First-principles data

## Au2CdSnS3Te [Cm, monoclinic]
DFT (r2SCAN) results
near-Fermi-level density of states (DOS, window half-width ≈ 0.2 eV): 0.038 states/eV per atom